Calculated properties

According to r²SCAN, the beta-SnTe (11-20) surface (8.9 Å thick film) has a CBM depth below vacuum of 3.93 eV. When SnTe (Fm-3m) is measured, the electron affinity is 4.2 eV (8e+20 carriers per cm³, from Al-Al2O3-SnTe junction, tunnelling).
At the HSE level, monoclinic Rh-Ni-Cu compound RhNi5Cu6 [P2/m] shows a theoretical electronic band gap of 0.00 eV.
At the r²SCAN level, the tetragonal ordered Ga0.4Al0.6As0.6Sb0.4 (1 0 0) surface [I-4m2] (4.2 Å thick film) shows a theoretical min. direct gap of 1.358 eV.
At the HSE level, TaNb4Ge3 [I4/mcm] shows a DOS within ~0.4 eV of EF of 0.405 states/eV per atom.
According to r²SCAN, Cd substituting for In in La2Pd4InAl [P-3m1] (1 in 4) has a DOS within ~0.4 eV of EF of 0.501 states/eV per atom.
According to GAM, the tetragonal Pt-Ag compound Pt3Ag2 (1 0 1) surface [I4/mmm] (8.3 Å thick film) has a DOS within ~0.2 eV of EF of 0.860 states/eV per atom.
At the r²SCAN level, the (11-20) surface of LaIrSbO6 [P312] (5.3 Å film) shows a net spin moment of 0.11 μB per atom.
At the r²SCAN level, the monoclinic La-Pt-Sn compound La2PtSn2 (0 1 0) surface [C2/m] (9.3 Å thick film) shows a mean distance to the closest neighbouring atom of 2.860 angstrom, a separation of the film's two opposite outermost atomic planes of 7.529 angstrom and a shortest interatomic distance d_min of 2.623 angstrom.
According to r²SCAN+SOC, the monoclinic ordered Cd0.75Zn0.25S0.75Te0.25 (0 1 0) surface [Cm] (8.3 Å thick film) (remark: doubtful: it includes the strain energy of another functional's geometry) has a surface energy of 0.26 J m-2.
At the r²SCAN level, RbKMgSnTe4 [I222] shows a bulk modulus B of 18 GPa.
According to r²SCAN+D3(BJ)-ATM, the cubic ordered LaIn0.5Ga0.5 (1 1 0) surface [Fm-3m] (13.5 Å thick film) has a work function of 3.10 eV.
At the rVV10 level, a Ga atom occupying a Mo lattice site (site 2 of 2) in hexagonal Mo3VSe8 (molybdenum vanadium selenide) [P-6m2] (1-in-9 replacement) shows a DOS within ~0.4 eV of EF of 0.363 states/eV per atom, a spin polarization P close to the Fermi level of -10.00 %, a total magnetization of the cell of 2.866 μ_B and a maximum local spin moment of 0.952 μ_B.
At the GGA-PBEsol level, monoclinic ordered Ta2.75Nb0.25Se12I [P2] shows a mean atomic volume of 26.2 Å^3/atom.
At the PET-OMat-S (machine-learned potential) level, orthorhombic ordered Ni4Zn2.5Hg0.5Ge [Cmmm] shows an E_f of -0.15 eV atom⁻¹.
According to HISS, neutral Al on the Sc site in cubic Sc-Au-Al compound ScAu2Al [Fm-3m] (32-atom simulation cell) has a DOS within ~0.4 eV of EF of 0.315 states/eV per atom.
According to GGA-PBEsol, RhCo2NiAl4 [R-3m] has a mean atomic volume of 11.9 Å^3/atom.